With HSE06, we obtain for Ag3InP2O8 (space group C2/m) (+1.5% biaxial strain in the (001) plane) an electron effective mass of 0.42 m_e. With vdW-DF2, we obtain for GaGeTe3 (space group P-31m, No. 162) a density of states within about 0.2 eV of the Fermi level of 0.134 states/eV per atom. Calculations on Cd2Zn4S5Te (space group P3, No. 143) ((0001) in-plane biaxial strain of -3%) with TASK yield a calculated band gap of 2.99 eV. With r²SCAN, we obtain for Mg3HgS3Se (space group Amm2, No. 38) (remark: without LO-TO splitting) a highest zone-center phonon of 344 cm-1. With rVV10, we obtain for C5H7N11O6 (space group P-1, No. 2) (external pressure of 1 GPa) (remark: doubtful) an electron effective mass of 5.25 m_e. With r²SCAN, we obtain for silver sodium indium telluride (AgNaIn2Te4) (space group I-42m, No. 121) a volume of 35.9 Å³/atom. Calculations on C10H6In2F4N4 (space group C2/m, No. 12) with LDA (remark: doubtful: it includes the strain energy of another functional's geometry) yield a formation energy of -0.31 eV/atom. With r²SCAN, we obtain for the Ti-Zr-Cr compound TiZrCr (space group Imma, No. 74) a volume of 16.9 Å³/atom.